- amorphous SiO2 film surface with an areal OH density of 4.1/nm², reaction [C4H12NSi]* + Ru(acac)2(CO)2 → [C4H12NSi]Ru(acac)2(CO)* + CO (Ru(acac)2(CO)2 = bis(acetylacetonato)dicarbonylruthenium) at a full inhibitor layer of bis(dimethylamino)dimethylsilane (bound by SiMe2(NMe2)2 + H* → SiC4H12N* + C2H7N; 2.1 per nm²), cell footprint 1.45 nm², gas pressure set to 10 Pa: transition-state theory on r2SCAN+rVV10 (remark: not checked against measurements; one patch of a glass that a learned potential made; the slab has a lower form; with estimated vibrations) Arrhenius activation energy of the reaction from the adsorbed state at 250 °C 2.22 eV, log10(ν / s⁻¹) of the reaction out of the adsorbed state at 250 °C 11.0, log10 k_fwd (k_fwd in s⁻¹, adsorbed reactant) at 250 °C -10.3, decadic logarithm of the reverse reaction rate constant, k in s⁻¹, at 250 °C 0.6, log10 of the reactive sticking coefficient at 250 °C -22.4